Calculated properties

Formula & Case & Functional & Remark & Ground-state QTAIM charge of Ga [e] & Final-state partial charge on Ga from Bader analysis, including the charge of the core hole [e] \\
\hline
InGaZnO4 (amorphous, 6.9 surface OH per nm²) & surface Ga atom (bonded to 5 O; 2.1 Å below the adsorbate-free surface's top heavy atom) beside intact adsorbed InCl3, coverage 0.86 per nm² & r2SCAN on r2SCAN+rVV10 geometries & one small patch, and a learned potential made the glass; the surface is metastable, as it has a lower form; partly dissociated, with a bond stretched by over 18%; a bond of the surface opens & 1.92 & 2.32 \\